Computed values

At the rev-vdW-DF2 level, solid Ti(C5H5)2(CH3Se)2 (CH3Se has SMILES C[Se-]) (molecular crystal, space group P41212, 4 formula units per primitive cell) shows an average Ti–Se bond length of 2.539 Å, an average Ti–C bond length of 2.385 Å, a smallest intermolecular Se–H separation of 2.82 Å, a smallest intermolecular C–H separation of 2.78 Å and an intermolecular d_min(C···C) of 3.47 Å.